DFT results

formula, system, functional, remark, energy change on moving the solute from a substitutional site in bulk Ru to the segregation site [eV]
Ru Σ7 (0001) twist GB (hcp) with Nb, "solute on the most highly compressed Ru site, 1.33 nm² of boundary per solute atom", DFT (r2SCAN), this method missed its lab check, -0.03